Compound  Theory  Hf-I distance in the transition state (breaking bond) [Å]  Magnitude of the transition state's imaginary frequency (rigid slab) [cm-1]  Net Bader charge on the adsorbate in the transition state [e]  Zero-point correction to the forward barrier [eV]
Hf(NH)I3* → Hf(NH)I2* + I* on Hf/N-terminated HfN(100)  rev-vdW-DF2  5.18  13  -1.15  -0.01